With LAK, we obtain for TaNbCP (space group #187) (remark: doubtful: it includes the strain energy of another functional's geometry) a TaNbC2–TaNbP2 mixing energy (P-6m2 endmembers as reference) of 341.1 meV atom⁻¹.